Calculated properties

According to G0W0 from r2SCAN, K<sub>2</sub>TiSi<sub>3</sub>O<sub>9</sub> in No. 146 has a calculated G0W0 direct quasiparticle gap of 6.65 eV.
At the r2SCAN level, LaYMg<sub>6</sub> in No. 166 shows a volume of 25.2 Å³ per atom.
According to Meep, on r2SCAN with the gap of HSE06, AlGeTe in No. 166 has a wire-grid polarizer extinction ratio at 193 nm of 18.3 dB and an optical transmission through the wire-grid polarizer (WGP) at 193 nm of 35 %.
At the r2SCAN level, LuPt<sub>2</sub>Al in No. 194 shows a magnetization M of 0.00 μB/atom.
According to HSE06, on the structure from r2SCAN, La<sub>2</sub>GaN<sub>3</sub> in No. 15 has a HSE06 electronic dielectric constant of 7.05.
At the r2SCAN level, trizinc diantimonide in No. 115 shows a mass density of 5.99 g/cm3, a formation energy with respect to competing phases of 54 meV/atom, a cohesive energy (E<sub>coh</sub>) of 1.91 eV atom⁻¹ and a density of states at the Fermi level of 0.18 per eV per atom. As measured, Zn3Sb2 (orthorhombic) has a density of 6.33 g/cm³.
According to r2SCAN, iridium(IV) fluoride in No. 43 has a magnetization M of 0.20 μB/atom.
According to r2SCAN, with independent particles, HfTaN in No. 156 has an extinction coefficient k of the film at 365 nm of 2.38 and a refractive index n of the film at 365 nm of 2.58.